With r2SCAN+rVV10, we obtain for tetragonal TlBi2O4Cl in P4/mmm, #123 a formation energy from the elements of -1.27 eV atom⁻¹. With r2SCAN, we obtain for tetragonal AcCuSi3 in I4mm, #107 a formation energy from the elements of -0.36 eV atom⁻¹. With r2SCAN, we obtain for monoclinic aluminium orthoborate in C2/c, #15 a formation energy from the elements of -2.91 eV atom⁻¹. Calculations on cubic Ba2CaTeO6 in Fm-3m, #225 with r2SCAN yield a formation energy from the elements of -2.63 eV atom⁻¹. With PBE, we obtain for tetragonal WSi in P4/nmm, #129 a formation energy from the elements of -0.26 eV atom⁻¹. With r2SCAN+D4, we obtain for tetragonal CuKrI in P4/nmm, #129 a formation energy from the elements of -0.13 eV atom⁻¹. Calculations on tetragonal NaLiS in P4/nmm, #129 with r2SCAN yield a formation energy from the elements of -1.40 eV atom⁻¹. Calculations on monoclinic Rh2SnSbP2 in P2_1, #4 with r2SCAN yield a formation energy from the elements of -0.55 eV atom⁻¹. With r2SCAN, we obtain for trigonal Cu2MgTe2 in P-3m1, #164 a formation energy from the elements of -0.36 eV atom⁻¹. With r2SCAN, we obtain for orthorhombic Rh3Zn2Ge in Cmcm, #63 a formation energy from the elements of -0.57 eV atom⁻¹. With r2SCAN+rVV10, we obtain for cubic Sr2AlVO6 in Fm-3m, #225 a formation energy from the elements of -3.19 eV atom⁻¹. With r2SCAN+rVV10, we obtain for CuSe2Cl in P21/c a formation energy from the elements of -0.38 eV atom⁻¹. With r2SCAN, we obtain for tetragonal CaLuPt in I4/mmm, #139 a formation energy from the elements of -0.86 eV atom⁻¹. With r2SCAN+rVV10, we obtain for ScPS4 in P-1 a formation energy from the elements of -1.09 eV atom⁻¹. With r2SCAN+rVV10, we obtain for inverse perovskite Lu3InN a formation energy from the elements of -1.19 eV atom⁻¹. With r2SCAN+rVV10, we obtain for trigonal SrCaSeCl2 in P3m1, #156 a formation energy from the elements of -2.62 eV atom⁻¹.